Calculated properties

InGaZnO4 in P2/m, Ga_{i}, Ga and Zn ordered in rows, charge +1, on the In site with 6 O at 2.15 to 2.21 Å, atom: O with 2 Ga at 2.01 Å, 1 In at 2.10 Å and 2 Zn at 2.20 to 2.45 Å, 2.1 Å from the defect by HSE06 ΔSCF on r2SCAN geometries (remark: such values missed their lab check; metastable, as the same atoms form a lower defect) -> O 1s core-level shift relative to the same site in the perfect crystal 0.76 eV, O 1s XPS chemical shift vs. the mean of all oxygen sites in the defect-free crystal 1.04 eV
amorphous SiO2 surface bearing 4.1 OH groups per nm², reaction O-[C2H6ClSi]* + Hf(NMe2)4 → O-Hf(NMe2)3* + [C2H6ClSi]NMe2 (Hf(NMe2)4 = tetrakis(dimethylamido)hafnium) at a full inhibitor layer of dichlorodimethylsilane (bound by SiMe2Cl2 + H* → SiC2H6Cl* + HCl; 2.8 per nm²), A = 1.45 nm², P = 10 Pa by transition-state theory on ωB97M-V//r2SCAN+rVV10 (remark: not checked against measurements; an unconfirmed saddle; one patch of a glass that a learned potential made; the slab has a lower form; with estimated vibrations) -> log10 of the first-order rate constant for reaction of the adsorbed species, in s⁻¹, at 250 °C -14.5